First-principles data

crystal	space group	case	theory	result
KSCl5	C2	-	r2SCAN meta-GGA	density ρ 2.21 g/cc; signed distance to the hull of all other phases (positive above) 74 meV/atom; cohesive energy 2.24 eV atom⁻¹
CsLuSn$_2$O$_6$	Cmcm	gap: HSE06, wavelength: 589, thickness: 500	HSE06 (with r2SCAN's spin-orbit coupling added)	calculated band gap with SOC 4.27 eV; calculated direct–fundamental bandgap difference ΔE$_g$ with spin-orbit coupling (SOC) 0.16 eV
zinc cyanamide	R-3m	-	r2SCAN meta-GGA	formation enthalpy -0.10 eV atom⁻¹
PdGeS3	Pmma	temperature: 300, carriers: holes, doping: 19	r2SCAN meta-GGA	deformation potential constant for holes 2.8 eV; AMSET input high-frequency relative permittivity 7.5
ScAuGe	P6$_3$mc	-	r2SCAN, from the Fermi surface	direction-averaged plasma frequency 1.19 eV
pyrochlore yttrium dititanate	-	-	r2SCAN meta-GGA	calculated E$_P$ at the smallest direct gap 1.78 eV
AlTeI	P2$_1$/c	-	optB86b-vdW	density ρ 4.38 g/cc; signed distance to the hull of all other phases (positive above) -30 meV/atom
PdCuAuZn	Pmmm	-	DFT (PBEsol)	e-ph-limited resistivity at room temperature, minimised over current direction 3.81 μΩ·cm; ratio of the resistivity along the least conductive direction to that along the most conductive 2.31; electron-phonon resistivity at 77 K in the Ziman approximation 0.93 μΩ·cm; temperature coefficient of the phonon-limited resistivity at room temperature 0.35 % per K; τ$_{Drude}$(300 K) 29.2 fs; ħω_p (PBEsol) 5.82 eV